First-principles data

Crystal & Symmetry & Theory & Elastic constant C13 [GPa] & Elastic constant C33 [GPa] & Elastic constant C44 [GPa] & Poisson's ratio (Hill average) & Longitudinal speed of sound in a polycrystal [km/s] & Transverse speed of sound in a polycrystal [km/s] \\
\hline
BaMgAu$_2$ & R$\bar{3}$m & DFT (PBEsol) & 28.49 & 63.96 & 18.86 & 0.300 & 2.965 & 1.585 \\